DFT results

* α-quartz GeO2 [P3121], Al on Ge's site next to Si on Ge's site, charge +1, spin 1, about C1 symmetry, nucleus: Ge with 4 O at 1.71 to 1.86 Å, 1.86 Å from the atom with the most spin: r2SCAN on HSE06 geometries (remark: the isotropic part lacks core polarization) isotropic hyperfine coupling A_iso of the ⁷³Ge nucleus 6.08 MHz, ⁷³Ge axial hyperfine parameter b (defined by A∥ = a + 2b) 0.20 MHz
* diamond-cubic Ge [Fd-3m], In on Ge's site next to N on Ge's site, at the measured lattice, charge -1, spin 1/2, about C3v symmetry, nucleus: Ge with 4 Ge at 2.45 to 2.48 Å, 4.21 Å from the atom with the most spin, mean of 6 alike: r2SCAN on HSE06 geometries (remark: the cell is far too small for this state; sensitive to the k-mesh; rough, as it's sensitive to the k-mesh; the isotropic part lacks core polarization) isotropic hyperfine coupling A_iso of the ⁷³Ge nucleus -21.6 MHz, ⁷³Ge axial hyperfine parameter b (defined by A∥ = a + 2b) -0.65 MHz
* zinc-blende SiGe, point defect Nb(Si), an ordered alloy, charge -1, spin 1, about Td symmetry, nucleus: Ge with 3 Si at 2.38 Å and 1 Nb at 2.53 Å, 2.53 Å from the atom with the most spin, mean of 4 alike: r2SCAN on HSE06 geometries (remark: the isotropic part lacks core polarization) isotropic hyperfine coupling A_iso of the ⁷³Ge nucleus 12.7 MHz, ⁷³Ge axial hyperfine parameter b (defined by A∥ = a + 2b) 0.42 MHz
* monoclinic ZrO₂ [P2₁/c, #14], V(O)-Ge(Zr) complex, charge -1, spin 1/2, on the O site with 3 Zr at a mean 2.09 Å, about C1 symmetry, nucleus: Ge with 2 O at 1.88 to 1.93 Å, part of the defect and with the most spin: PBEsol on HSE06 geometries (remark: the isotropic part lacks core polarization) isotropic hyperfine coupling A_iso of the ⁷³Ge nucleus -223 MHz, ⁷³Ge axial hyperfine parameter b (defined by A∥ = a + 2b) -21.4 MHz